Q: What does r²SCAN give for Ca2HgAsP in Cmc21?
A: The effective mass of electrons is 0.19 mₑ.

Task: estimate the r2SCAN+rVV10 result for SrLaCuTe₃ in Cmcm, #63.
Answer: effective mass of electrons 0.64 mₑ

Task: estimate the r2SCAN+rVV10 result for Rb₄MgCd₃Cl₁₂ in Im3̄m, #229.
Answer: effective mass of electrons 0.32 mₑ

Task: estimate the r2SCAN+rVV10 result for RbNa2BiCl6 in R3.
Answer: effective mass of electrons 1.40 mₑ

Q: What does r2SCAN+rVV10 give for C₁₁H₁₆Cl₂N₂OPdS in P1̄, #2?
A: The effective mass of electrons is 18.00 mₑ.

Q: What does r²SCAN give for K3CaPu2O9 in P-3m1?
A: The effective mass of electrons is 5.20 mₑ.

Q: What does r2SCAN+rVV10 give for C₁₆H₁₂N₂O₂ in P2₁/c, #14?
A: The effective mass of electrons is 9.30 mₑ.

Q: What does r2SCAN+rVV10 give for Rb₂SiTeSeS in C2/m, #12?
A: The effective mass of electrons is 1.00 mₑ.